First-principles data

| Crystal | Symmetry | Case | Theory | Mean strain normal to the load axis [%] |
|---|---|---|---|---|
| tetragonal Ga3 La1 Ni1 | I4mm | [001] axis strained uniaxially by -0.75% | r²SCAN | 0.267 |
| rhombohedral Ba1 Mg1 Zn2 | R3m | [0001] axis strained uniaxially by -2% | r²SCAN | 0.317 |
| rhombohedral Al4 As1 Bi6 In3 | R3m | [0001] axis strained uniaxially by +1.6% | r²SCAN | -0.340 |
| tetragonal Al1 Pt8 | I4/mmm | [001] axis strained uniaxially by -2% | r²SCAN | 0.866 |
| tetragonal Hf4 Mn1 Rh3 | P4/mmm | [110] axis strained uniaxially by +0.8% | r²SCAN | -0.259 |
| chalcopyrite ZnSnAs2 | I-42d | +0.8% uniaxial strain along [110] | HSE | -0.187 |
| rhombohedral In2 S2 Te1 | R3m | [0001] axis strained uniaxially by -2.25% | r2SCAN+D3(BJ) | 0.391 |
| In7P2As3Sb2 | R3m | +1.5% uniaxial strain along [0001] | r²SCAN | -0.333 |
| tetragonal potassium cobalt fluoride | P4/mmm | [001] axis strained uniaxially by -0.75% | r²SCAN | 0.158 |
| mu-Mo₆Co₇ | - | [0001] axis strained uniaxially by +0.8% | r²SCAN | -0.216 |
| hexagonal C1 Sn1 Y2 | P6₃/mmc | [112̄0] axis strained uniaxially by -1.2% | r²SCAN | 0.256 |
| tetragonal Nb1 W7 | P4/mmm | [110] axis strained uniaxially by +3.6% | r²SCAN | -0.919 |
| trigonal Ga1 Hf2 Ni4 Zn1 | P3̄m1 | [11̄00] axis strained uniaxially by -0.8% | r²SCAN | 0.276 |
| NaLaIn2I6 | R3 | -3% uniaxial strain along [0001] | HSE | 0.906 |
| wurtzite MgSe | P63mc | -2.25% uniaxial strain along [11-20] | HSE | 0.746 |
| tetragonal Ba1 P1 Ru2 Si1 | I4mm | [001] axis strained uniaxially by -3% | r²SCAN | 0.531 |
| tetragonal Au4 Ca5 Mg1 | P4/mmm | [001] axis strained uniaxially by -2.4% | r²SCAN | 0.730 |
| tetragonal Ga1 I4 Na3 | I4/mmm | [110] axis strained uniaxially by +3% | HSE | -0.865 |
| 6R-tantalum diselenide | R3m | [112̄0] axis strained uniaxially by +1% | r2SCAN+D3(BJ) | -0.210 |
| tetragonal Nb3 Te2 | I4/mmm | [110] axis strained uniaxially by -0.75% | r2SCAN+D3(BJ) | 0.189 |
| Bi4SSeTe4 | R3m | -1% uniaxial strain along [11-20] | r2SCAN+rVV10 | 0.341 |
| trigonal Co1 Cu2 Pt2 | P3̄m1 | [0001] axis strained uniaxially by -2.4% | GGA-PBEsol | 0.654 |
| tetragonal Cu1 Ni3 Pt4 | P4/mmm | [001] axis strained uniaxially by +2% | GGA-PBEsol | -0.687 |
| tetragonal Ba6 Bi3 N2 | I4/mmm | [110] axis strained uniaxially by -2% | r²SCAN | 0.511 |